DFT results

r2SCAN run on K2TcH9 (P-62m) finished: εs = 7.5
r2SCAN run on InO(OH) (Pmn21) finished: εs = 10.4
r2SCAN run on triclinic Li₄Na₂Br₃Cl₃ (P1, No. 1) finished: εs = 5.0
r2SCAN run on monoclinic Hf₃SiO₈ (Cm, No. 8) finished: εs = 18.6
r2SCAN run on Ruddlesden–Popper Sn₂Ba₃O₇ finished: εs = 17.2
r2SCAN+rVV10 run on triclinic KBP₂O₇ (P1̄, No. 2) finished: εs = 4.2
r2SCAN run on trigonal Zr₂NaN₃ (P3̄m1, No. 164) finished: εs = 36.8
r2SCAN+rVV10 run on rhombohedral ZnMgSi₂O₆ (R3̄, No. 148) finished: εs = 4.8
r2SCAN+rVV10 run on monoclinic ScHgKS₃ (P2₁/m, No. 11) finished: εs = 12.8
r2SCAN+rVV10 run on hexagonal Er₃LiSiS₇ (P6₃, No. 173) finished: εs = 14.9
r2SCAN run on hexagonal Zn₄NaAsTe₃ (P6₃mc, No. 186) finished: εs = 12.8
r2SCAN run on triclinic Na₂CaC₂O₆ (P1, No. 1) finished: εs = 7.3
r2SCAN run on TiO₂-II (Pbcn, No. 60) finished: εs = 64.8 [measured: TiO2 (phase not stated): static permittivity = 100 (typical value)]
r2SCAN+rVV10 run on orthorhombic AuNaSe (Pnma, No. 62) finished: εs = 9.6
r2SCAN+rVV10 run on orthorhombic BeLi₂F₄ (Cmcm, No. 63) finished: εs = 3.3
r2SCAN+rVV10 run on monoclinic CdMgSi₂As₄ (Pc, No. 7) finished: εs = 11.9